WCrO6 [Fm-3m] by CHGNet 0.3.0 (machine-learned potential) → lowest q = 0 optical phonon frequency ν_opt (minus sign if imaginary) -158.1 cm^-1
Ca2ZrPbO6 [P4/mmm] by MACE-MPA-0+D3(BJ) (machine-learned potential) → lowest q = 0 optical phonon frequency ν_opt (minus sign if imaginary) -239.3 cm^-1